DFT results

[r2SCAN + transition-state theory with a kT/h prefactor] an In dangling bond (backed by two P and one O) near the interface of Al2O3 on In-terminated InP(001), 0.4 Å into the InP from interface 2, the lower cation-terminated (001) face of InP against Al2O3, total charge 0, reaction: In-H → H in one of that atom's back bonds (remark: one path at one site in one model; the bonds that change differ from those named; the products have a lower arrangement; not checked against measurements): log10 of the reverse-reaction rate per second with zero-point vibrational energy correction, 125 °C = 2.6, log10 of the reverse-reaction rate per second with zero-point vibrational energy correction, 400 °C = 7.0
[r2SCAN + transition-state theory with a kT/h prefactor] trivalent carbon defect bonded to three silicon atoms near the interface of SiO2 on the polar faces of 4H-SiC, 0.8 Å into the 4H-SiC from interface 2, the C face, (000-1), of 4H-SiC against SiO2, total charge 0, reaction: C-H + HCl → C-Cl + H2 (remark: one path at one site in one model; an end point may not be fully relaxed; the products have a lower arrangement; not checked against measurements): log10 of the reverse-reaction rate per second with zero-point vibrational energy correction, 125 °C = -2.4, log10 of the reverse-reaction rate per second with zero-point vibrational energy correction, 400 °C = 4.1
[r2SCAN + transition-state theory with a kT/h prefactor] vacant O site near the junction of HfSiO4 with the (001) surface of Si, 2.7 Å into the amorphous HfSiO4 from interface 1, the upper (001) face of Si against HfSiO4, total charge 0, reaction: the O vacancy + H2 → 2 H on its cations (remark: one path at one site in one model; the end differs between HSE06 and r2SCAN; not checked against measurements): log10 of the reverse-reaction rate per second with zero-point vibrational energy correction, 125 °C = 0.1, log10 of the reverse-reaction rate per second with zero-point vibrational energy correction, 400 °C = 5.6
[HSE06+D3(BJ) + transition-state theory with a kT/h prefactor] a regular O atom near the interface of amorphous Al2O3 on SnO(001), 3.8 Å into the amorphous Al2O3 from interface 1, total charge +1, reaction: O-H → H on another O, sought towards the channel's middle (remark: one path at one site in one model; not checked against measurements): log10 of the reverse-reaction rate per second with zero-point vibrational energy correction, 125 °C = -12.2, log10 of the reverse-reaction rate per second with zero-point vibrational energy correction, 400 °C = -1.7
[LC-ωPBE + transition-state theory with a kT/h prefactor] an O vacancy near the interface of SiO2 on Si0.75Ge0.25(001) strained to Si, 5.7 Å into the amorphous SiO2 from interface 1, total charge 0, reaction: Si-Si + a free H atom → Si• + H-Si, or a bridge of H (remark: one path at one site in one model; may include a change elsewhere in the stack; not checked against measurements): log10 of the reverse-reaction rate per second with zero-point vibrational energy correction, 125 °C = -13.2, log10 of the reverse-reaction rate per second with zero-point vibrational energy correction, 400 °C = -2.3
[HISS + transition-state theory with a kT/h prefactor] an N vacancy near the interface of pseudomorphic Al0.25Ga0.75N on GaN(0001), 6.2 Å into the GaN from interface 2, the N face, (000-1), of GaN against Al0.25Ga0.75N, total charge +2, reaction: H in the N vacancy → the vacancy + H on a nearby anion (remark: one path at one site in one model; the products have a lower arrangement; not checked against measurements): log10 of the reverse-reaction rate per second with zero-point vibrational energy correction, 125 °C = 2.4, log10 of the reverse-reaction rate per second with zero-point vibrational energy correction, 400 °C = 6.9
[RPBE + transition-state theory with a kT/h prefactor] three-coordinated Si defect (2 × Si, 1 × O neighbors) near the interface of Si(001) with Al2O3, 0.6 Å into the Si from interface 1, the upper (001) face of Si against Al2O3, total charge 0, reaction: among the atoms of Si-H + HCl, a step that breaks Si-H and O-H and forms Si-Cl, Al-O and H-H (remark: one path at one site in one model; a more direct path may be much lower; the products have a lower arrangement; not checked against measurements): log10 of the reverse-reaction rate per second with zero-point vibrational energy correction, 125 °C = 5.8, log10 of the reverse-reaction rate per second with zero-point vibrational energy correction, 400 °C = 8.9